1. AlN (10−10) covered by Ca (111): r²SCAN+rVV10 (remark: this method failed its lab check) interfacial cleavage energy 1.77 J/m², min(W_sep, 2γ_metal) 1.12 J/m², contact angle θ 0 °
2. Pnnm RuP2(101) on Fm-3m NiO(100): r²SCAN+rVV10 work of separation (WoS) 1.39 J/m², minimum distance across the interface d_min 2.35 angstrom, interface dipole potential step ΔV 0.76 eV
3. O-terminated PtCoO2 (0001) covered by Cr (110): r²SCAN+rVV10 (remark: this method failed its lab check) interfacial cleavage energy 4.76 J/m², min(W_sep, 2γ_metal) 4.76 J/m², contact angle θ 59 °
4. GaP (100)/Bi2TeO6 (010): r²SCAN+rVV10 work of separation (WoS) 2.12 J/m², minimum distance across the interface d_min 1.93 angstrom, interface dipole potential step ΔV 0.77 eV